Simulation summary

formula; space group; functional; result
sodium copper plutonium selenide (Na₂Cu₂PuSe₄); C2/m, #12; r2SCAN; "plasma frequency 1.00 eV; rms Fermi velocity 1.23 ×10⁵ m/s; resistivity times mean free path 91.9 ×10⁻¹⁶ Ω m²; lowest plasma frequency 0.21 eV; highest plasma frequency 1.69 eV; resistivity times mean free path along best axis 35.0 ×10⁻¹⁶ Ω m²"
barium nickel iridium oxide (Ba₂NiIr₃O₁₂); C2/m, #12; r2SCAN+U; theoretical band gap 0.00 eV
Sc-Ni-Ga compound Sc₅NiGa₄; P4/mmm, #123; r2SCAN; "interband ε2 (0.5 eV) 29; interband ε2 (0.75 eV) 36; interband ε2 (1 eV) 33; interband ε2 (1.25 eV) 35; interband ε2 (1.5 eV) 29; interband ε2 (2 eV) 22"
Ca-Sc-In compound Ca₄ScIn₅; P4/mmm, #123; r2SCAN; "field gradient Vzz (Sc) 1.72 ×10²¹ V/m²; field gradient's asymmetry (Sc) 0.00; quadrupole coupling size (Sc) 9.14 MHz; highest NQR line (Sc) 1.96 MHz"
Y-Sc-Sn compound Y₅Sc₅Sn₆; Amm2, #38; r2SCAN; "mean Bader charge (Y) 1.27 e; mean Bader charge (Sc) 1.36 e; mean Bader charge (Sn) -2.19 e"
Sc-Ni-In compound Sc₅NiIn₄; P4/mmm, #123; r2SCAN; "interband ε2 (0.5 eV) 42; interband ε2 (0.75 eV) 29; interband ε2 (1 eV) 21; interband ε2 (1.25 eV) 17; interband ε2 (1.5 eV) 15; interband ε2 (2 eV) 15"
LaSeF (lanthanum fluoride selenide); Pnma, #62; r2SCAN + SOC; "valence spin splitting 0.00 meV; valence spin splitting coefficient α 0.00 eV Å; conduction spin splitting 0.00 meV; conduction spin splitting coefficient α 0.00 eV Å"
MnNi4Au; F-43m; r2SCAN; "interband ε2 (0.5 eV) 97; interband ε2 (0.75 eV) 34; interband ε2 (1 eV) 29; interband ε2 (1.25 eV) 31; interband ε2 (1.5 eV) 27; interband ε2 (2 eV) 19"